DFT results

1. bismuth at the coincidence-lattice interface of copper (111) with the nitrogen-terminated (0001) face of WC-type TaN, minimum-energy site, areal solute density 1/0.66 nm⁻², commensurate 4:3 surface cells, θ = 30°, ε(TaN) = -0.6%, -0.6%: r²SCAN (remark: an idealized interface, with no sites tried inside the TaN) closest Bi-Cu separation at the solute atom 2.63 Å, Q$_{Bader}$(Bi solute) 0.15 e, bismuth solute atomic volume from Voronoi analysis 13.4 Å3